First-principles data

We ran r2SCAN+D3(BJ) on rhombohedral As$_2$B$_3$InSb$_2$ in R3m, rhombohedral and found that its volume is 19.1 Å³ per atom.
We ran MACE-MPA-0 (machine-learned potential) on tetragonal Bi$_3$Ga$_4$InP$_2$ in I-4m2, tetragonal and found that its volume is 28.8 Å³ per atom.